Simulation summary

With RPBE//r2SCAN+rVV10, we obtain for the reaction Zr(dmae)* + F* + Hdmae(g) → Zr(dmae)2* + HF(g) (dmae = 2-dimethylaminoethoxide) at a top Zr atom (originally bonded to 6 F) on β-ZrF4(100) surface (surface unit cell of 1.54 nm²) (remark: not checked against measurements; a state may be metastable) a reaction energy for uptake of the ligand of 1.18 eV.
With RPBE//r2SCAN+rVV10, we obtain for the reaction Al(hfac)* + F* + Hhfac(g) → Al(hfac)2* + HF(g) at a top Al atom (originally bonded to 3 F and 3 O) on fluorinated α-Al2O3(0001) with 10.2 F/nm² (after surface restructuring, in a cell of 1.37 nm²) (remark: not checked against measurements; a state may be metastable; the starting site has a lower form; the surface has many rebuilt forms, and lower ones may exist) a reaction energy for uptake of the ligand of 1.12 eV.
With HSE06-D3(BJ)//r2SCAN+rVV10, we obtain for the reaction Hf* + Cl* + H2(g) → HfH* + HCl(g) at a top Hf atom (originally bonded to 4 O and 3 Cl) on chlorinated monoclinic HfO2(-111), with 9.2 Cl per nm² (1.31 nm² cell) (remark: not checked against measurements; includes the strain of a crowded layer; may include a rearrangement of the surface) a reaction energy for uptake of the ligand of 0.69 eV.
With r2SCAN+rVV10, we obtain for the reaction Al* + F* + CH4(g) → Al(CH3)* + HF(g) at the added Al atom (originally bonded to 5 F) on α-AlF3(01-12) with one added AlF3 unit (1.92 nm² cell) (remark: not checked against measurements) a reaction energy for uptake of the ligand of 1.87 eV.
Calculations on the reaction Zr(CH3)2* + F* + CH4(g) → Zr(CH3)3* + HF(g) at the added Zr atom (originally bonded to 6 F) on β-ZrF4(100) with one added ZrF4 unit (1.54 nm² cell) with rev-vdW-DF2//r2SCAN+rVV10 (remark: not checked against measurements) yield a reaction energy for uptake of the ligand of 2.47 eV.
Calculations on the reaction Hf* + F* + CH4(g) → Hf(CH3)* + HF(g) at the added Hf atom (originally bonded to 6 F) on HfF4(100) surface with one added formula unit of HfF4 (surface unit cell of 1.52 nm²) with RPBE//r2SCAN+rVV10 (remark: not checked against measurements) yield a reaction energy for uptake of the ligand of 2.36 eV.